DFT results

Compound & Space group & Case & Method & Remark & Result \\
\hline
4H-SiC & P6₃mc, no. 186 & Ga atom occupying a Si lattice site paired with a Sc atom occupying a Si lattice site, 4H polytype, charge -1, spin 1/2, on the hexagonal site of Si and the quasi-cubic site of Si, about Cs symmetry, nucleus: C with 3 Si at 1.82 to 1.85 Å and 1 Sc at 2.10 Å, 3.59 Å from the atom with the most spin, mean of 2 alike & PBEsol on HSE06 geometries & - & isotropic ¹³C hyperfine coupling a 2.06 MHz; axial ¹³C hyperfine coupling b (A∥ = a + 2b) 4.13 MHz; net spin on the atom (in its Voronoi cell) 0.040 electrons \\
diamond (C) & - & substitutional Au impurity, charge -1, spin 1, about C3v symmetry, nucleus: C with 4 C at 1.52 to 1.55 Å, 3.94 Å from the atom with the most spin, mean of 6 alike & r2SCAN on HSE06 geometries & in a test radical the isotropic part was over 25% off the all-electron value & isotropic ¹³C hyperfine coupling a 20.2 MHz; axial ¹³C hyperfine coupling b (A∥ = a + 2b) 1.89 MHz \\